When YPdInO₄ (I4mm) is calculated with MACE-MPA-0 (machine-learned potential), the E_f is -1.89 eV/atom.
When silicon carbide (P6̄m2) is calculated with DFT (PBEsol), the E_f is 0.96 eV/atom. In the lab, SiC (β, cubic, F-43m) shows a formation enthalpy of -65.3 kJ/mol, or -0.338 eV/atom (298 K).
When AlIn3As4 (P-43m) is calculated with r2SCAN meta-GGA (remark: doubtful: it includes the strain energy of another functional's geometry), the E_f is -0.44 eV/atom.
We ran PBE+D3(BJ) on VMoS₄ (P6̄m2) and found that its E_f is -1.01 eV/atom.
When TiMoCu2 (P4mm) is calculated with optB88-vdW (remark: doubtful: it includes the strain energy of another functional's geometry), the E_f is 0.08 eV/atom.
We ran DFT (PBEsol) on ordered W₀.₅Mo₀.₅ (Cmmm) and found that its E_f is -0.01 eV/atom.
We ran r2SCAN meta-GGA on GaIn₂B₃Sb₆ (P3m1) and found that its E_f is 0.32 eV/atom.
We ran PBE+U on Cu2VOF4 (Cmcm) and found that its E_f is -2.09 eV/atom.
When K₂InBiI₆ (Fm3̄m) is calculated with PET-OMAD-S (machine-learned potential), the E_f is -0.93 eV/atom.
We ran rev-vdW-DF2 on ordered MoSe₀.₂₅Te₁.₇₅ (Pm) and found that its E_f is -0.30 eV/atom.
When Pb2CGe (P3m1) is calculated with DFT-LDA, the E_f is 1.03 eV/atom.
When ordered In₀.₈Ga₀.₂As (Imm2) is calculated with PET-OMAD-S (machine-learned potential), the E_f is -0.21 eV/atom.